The reaction O-H* + MgCp2 → O-Mg(C5H5)* + CpH (first ligand exchange) on hydroxylated m-HfO2(-111) (2.3 terminal OH nm⁻², 2.3 bridging OH nm⁻²) (in-plane supercell area of 1.31 nm²) was studied in HSE06-D3(BJ)//r²SCAN+rVV10, where its calculated gap of the thin slab with its surface states (before the step) equals 5.93 eV, its highest occupied level of the slab (before the step, relative to vacuum) equals -7.75 eV and its lowest unoccupied level of the slab (before the step, relative to vacuum) equals -1.82 eV.